Computed values

amorphous SiO2 of low density, reaction Si-O + HF → Si-F + H-O of one molecule with one Si-O bond, at one 1.61 Å bond picked for a low transition state, with the attacked Si bonded to 4 O, and the leaving O to 2 Si at an angle of 125° to the bond | r²SCAN+rVV10 (remark: this method missed its lab check on reaction energies; the glass is a bond-switching model) | ΔrE relative to the infinitely separated molecule and glass, negative if exoergic: -0.44 eV
reaction Ru(CH2CHCHCH2)(PhEt)* + O* → Ru(CH2CHCHCH)(PhEt)* + OH* on Ru(10-11), PhEt: ethylbenzene | RPBE//rev-vdW-DF2 (remark: this method puts whole depositions too far uphill) | reaction energy with each species adsorbed separately: 0.59 eV
*CH₃OH + *O → *CH₃O + *OH on Mo(111) | rev-vdW-DF2 (remark: not checked against measurements) | reaction energy with each species adsorbed separately: -0.49 eV
otherwise H-covered AlN(0001), reaction SiH4(g) + NH2* → NH(SiH3)* + H2(g) (exchange with a surface group; the molecule's Si atom gives one of its own H atoms to the leaving group, and takes the surface's) at a surface Al atom, H on three top atoms in four, a neighbouring Al bears H, 1.00 nm² cell | RPBE//r²SCAN+rVV10 (remark: not checked against measurements; the surface rearranged as it relaxed) | reaction energy with both reactants and products at infinite separation: 0.04 eV
bare TiN(100), reaction [C2H6N]* + Ru(EtCp)2 → EtCp* + [C2H6N]Ru(EtCp) (Ru(EtCp)2 = bis(ethylcyclopentadienyl)ruthenium) at a full inhibitor layer of bis(dimethylamino)dimethylsilane (bound by SiMe2(NMe2)2 → SiC4H12N* + C2H6N*; 1.1 per nm²), less one molecule per cell,, 1.78 nm² cell | r²SCAN+rVV10 (remark: not checked against measurements; the separated products may be too high) | reaction energy to the fully separated products, referenced to the separated reactants: 2.44 eV
otherwise H-terminated 4H-SiC(0001), reaction NH2* → NH* + H* (decomposition of an adsorbed fragment; the group's H moves to a surface Si atom that is two bonds from its site) at two neighbouring top atoms (Si-NH2 and bare Si), 0.98 nm² cell | HSE06-D3(BJ)//r²SCAN+rVV10 (remark: not checked against measurements) | reaction energy, E(products) − E(reactants): 1.07 eV
dissociation of adsorbed NH into adsorbed H and N on Ir(211) | RPBE//rev-vdW-DF2 (remark: not checked against measurements) | reaction energy with each species adsorbed separately: -0.13 eV